First-principles data

Calculations on a Zn atom (bonded to 4 O; 2.91 Å from the defect) at an O vacancy holding one H (charge +1; as H on metal; the missing O was bonded to 1 Ga and 3 Zn; nearest metals Ga at 1.8 Å, Zn at 2.1 Å, Zn at 2.3 Å, Zn at 2.8 Å and Zn at 2.9 Å) in a-InGaZnO4 obtained at a quenching rate of 270 K ps⁻¹ with LAK on r2SCAN geometries (remark: such values missed their lab check; a learned potential made the glass) yield a ⁶⁷Zn quadrupole coupling constant (C_Q) of -22.2 MHz.